Simulation summary

With HSE06 hybrid DFT, we obtain for hafnium silicate (HfSiO4) in Cmmm, orthorhombic (under biaxial strain of +1.2% in the (001) plane) a computed E_g^dir of 3.356 eV.

With DFT (PBE), we obtain for TiWO5 in Pmn21 (-1.2% biaxial strain in the (001) plane) an average volume per atom of 13.4 A^3/atom.